DFT results

melt-quenched amorphous InGaZnO4 (quench rate 3 K/ps), O atom (bonded to 2 Ga and 2 Zn; to 2 Ga and 1 Zn without the defect; 2.20 Å from the defect) at an O vacancy (charge 0; the missing O was bonded to 2 Ga and 1 Zn; nearest metals Zn at 1.4 Å, Ga at 1.6 Å, Ga at 2.6 Å, Ga at 3.2 Å and Zn at 3.5 Å)
functional: r2SCAN meta-GGA
remark: not checked against measurements; a learned potential made the glass; with the core hole its sign may differ
initial-state O 1s binding energy relative to the average for oxygen in the defect-free film: -0.30 eV
initial-state O 1s core-level binding energy shift relative to the same atom in the defect-free structure: -0.11 eV